DFT results

## ZnSnF₆ (zinc hexafluorostannate) (Fm-3m, cubic)
r2SCAN results
remark: without LO-TO splitting
highest Γ-point phonon frequency: 655 cm^-1

## ordered Ba₀.₅Ca₀.₅F₂ (Cmcm, orthorhombic)
HSE06 results
calculated electronic band gap: 7.99 eV

## Sn₃Si₂C₃ (Fmm2, orthorhombic)
HISS results
calculated electronic band gap: 0.00 eV

## AlIn₂Se₂S₂ (C2/m, monoclinic)
HSEsol results
electronic density of states near the Fermi level (within about 0.4 eV): 0.194 states/eV per atom
In₃Se₂S₂–Al₃Se₂S₂ mixing energy (C2/m endmembers as reference): 38.97 meV/atom

## Li₂CaOS (P4/mmm, tetragonal)
HSE06 results
atomic volume: 14.5 Å³/atom

## BaAuSn₂Ge (I4mm, tetragonal)
vdW-DF3-opt2 results
electronic density of states near the Fermi level (within about 0.4 eV): 0.310 states/eV per atom
BaAuSn₃–BaAuGe₃ mixing energy (I4mm endmembers as reference): 6.900 meV/atom

## AgCuCdSiSe₄ (I-4, tetragonal), under uniaxial strain of +3.6% in the [110] direction
SevenNet-0 (machine-learned potential) results
energy relative to the unstrained structure: 4.016 meV/atom
stress along the uniaxial loading direction (positive for tension): 1.459 GPa

## ordered Ga₀.₅Al₀.₅P (C2/m, monoclinic), pressurized to 2 GPa
r2SCAN results
remark: without LO-TO splitting
highest Γ-point phonon frequency: 483 cm^-1